DFT results

[r²SCAN+rVV10] (001) Mg₅Pt₆In surface [Immm, no. 71], 18.8 Å slab: density of states within about 0.2 eV of the Fermi level = 0.305 states/eV per atom
[EV93] Mo₂Se₃Te [P2/m, no. 10] (remark: doubtful): mean electronic relative permittivity = 13.67, long-wavelength refractive index (mean over directions) = 3.697
[r2SCAN] (111) Ni₆BSn₂ surface [Fm3̄m, no. 225], 4.3 Å slab: mean distance to the nearest neighbour = 2.093 Å, distance between the film's outermost nuclei = 2.695 Å, shortest distance between two atoms = 1.921 Å
[r2SCAN] Ba₃OS₂ [P3̄m1, no. 164], V_Ba (q = 0) (next to 3 O and 3 S), 24-atom simulation cell: net spin moment of the cell = 1.999 μB, largest spin moment on one atom = 0.184 μB
[r²SCAN+D3(BJ)-ATM] CaIn2TiO6 [R3], neutral Ca vacancy, 40-atom cell, from the pure elements (remark: doubtful: it includes the strain energy of another functional's geometry): formation energy = 9.8 eV
[HSE06] Ag₅In₄ [P1̄, no. 2], V_In (q = 0) (next to 9 Ag and 3 In), 36-atom cell, In-rich growth conditions (remark: doubtful: it includes the strain energy of another functional's geometry): formation energy = 0.6 eV
[r2SCAN] gupeiite (Fe₃Si), Cr_Si, on 1 of 8 sublattice sites (remark: doubtful): density of states within about 0.4 eV of the Fermi level = 0.742 states/eV per atom, spin polarisation near the Fermi level = -41.94 %, net spin moment of the cell = 51.24 μB, largest spin moment on one atom = 2.720 μB
[r2SCAN] Ti₃Si₅C₈ [Cm, no. 8], Ge_Si (site 5 of 5), on 1 of 10 sublattice sites: substitution energy = 1.4 eV
[PBEsol] SnTi3O7 [P21/m], Tl substituting for Sn, 1 in 4: net spin moment of the cell = 1 μB, largest spin moment on one atom = 0.158 μB
[PBEsol] BaSnPbTe₃ [C2/m, no. 12]: hole mass (harmonic mean over directions) = 0.251 m_e, energy of mixing from BaPb2Te3 and BaSn2Te3 in the P-3m1 structure = 0.941 meV/atom
[r²SCAN+rVV10] RbAgZnSe₂ [C2/m, no. 12], Cd_Ag, on 1 of 6 sublattice sites: theoretical widest gap near the Fermi level = 1.503 eV, theoretical gap between filled and empty levels = 0.000 eV
[rVV10] Ge₅Te₆ [C2/m, no. 12]: lattice constant a = 7.417 Å, lattice constant b = 4.217 Å, lattice constant c = 20.75 Å
[PBEsol] BiSb₃S₃Te₃, Sn_Bi in a sheet, on 1 of 4 sublattice sites (remark: doubtful): net spin moment of the cell = 0.476 μB, largest spin moment on one atom = 0.066 μB
[r2SCAN] Zr3Au [P4/mmm], Ni substituting for Au, 1 in 8: lattice constant a = 3.238 Å, lattice constant c = 8.150 Å, mean distance from the doped site to its 12 nearest neighbours = 3.012 Å, change in volume per atom = -0.927 %
[vdW-DF3-opt1] KTiS₂ [R3m, no. 160], V_Ti (q = 0), 28 atoms per supercell, pure elements as reference (remark: doubtful: it includes the strain energy of another functional's geometry): formation energy = 3.0 eV
[MACE-MPA-0 (machine-learned potential)] Pt₅Pd₃ [R3̄m, no. 166], Cu_Pd, on 1 of 12 sublattice sites: substitution energy = -0.3 eV
[LDA] (100) YCo₂Si₂ surface [I4/mmm, no. 139], 7.7 Å slab: theoretical band gap = 0.0 eV
[r2SCAN] SrPd2ZnGa [I-4m2]: lattice constant a = 4.321 Å, lattice constant c = 10.76 Å
[r²SCAN+rVV10] TiNiCuAl [Imm2, no. 44]: volume = 13 Å³ per atom
[HSE06] (112̄0) Th₂N₂Se surface [P3̄m1, no. 164], 8.0 Å slab: surface energy = 1.1 J/m²
[r2SCAN] (010) Sr₂PdAuIn₄ surface [Amm2, no. 38], 9.1 Å slab: mean distance to the nearest neighbour = 2.902 Å, distance between the film's outermost nuclei = 6.999 Å, shortest distance between two atoms = 2.729 Å
[HSE06] RbCrVCl6, (11-20) film, about 9 Å thick, with F for the outermost Cl: net magnetic moment = 0.7 μB per atom
[PBEsol] UFeC₂ [P4/nmm, no. 129], Zr_U, on 1 of 8 sublattice sites: substitution energy = -1.0 eV
[LDA] (101) TiNb₂Si₂ surface [P4/mbm, no. 127], 9.2 Å slab: density of states within about 0.2 eV of the Fermi level = 0.591 states/eV per atom
[OFR2] VPd₃ [Pm3̄m, no. 221]: density of states within about 0.4 eV of the Fermi level = 0.971 states/eV per atom, spin polarisation near the Fermi level = 65.99 %, largest spin moment on one atom = 1.436 μB
[rev-vdW-DF2] 4H-Ge [P63/mmc], Ru substituting for Ge (site 2 of 2), 1 in 32: theoretical gap between filled and empty levels = 0.000 eV
[SOGGA] (112̄0) ZrNbAlC surface [P6̄m2, no. 187], 4.8 Å slab (remark: doubtful: it includes the strain energy of another functional's geometry): surface energy = 2.5 J/m²
[r2SCAN] Co3PdNi2 [P3m1], (11-20) surface, 3.8 Å film: density of states within about 0.2 eV of the Fermi level = 0.812 states/eV per atom, spin polarisation near the Fermi level = -68.32 %, largest spin moment on one atom = 2.189 μB
[PBEsol+DMFT] L21 TiCu₂Al: largest lasting moment of a d shell in the paramagnet = 0.144 μB, largest instantaneous moment of a d shell = 1.661 μB
[HSE06] HfScMn4Al8 [P4/mmm] (remark: doubtful: it includes the strain energy of another functional's geometry): energy of mixing from ScMn2Al4 and HfMn2Al4 in the I4/mmm structure = 7.424 meV/atom
[DD-r²SCANH] zinc-blende MgSe [F4̄3m, no. 216], Ge_Se, on 1 of 27 sublattice sites: net spin moment of the cell = 2 μB, largest spin moment on one atom = 0.606 μB
[PET-OMat-S (machine-learned potential)] Ca₃Zn₂Ga [P4/mmm, no. 123]: formation energy = -0.3 eV per atom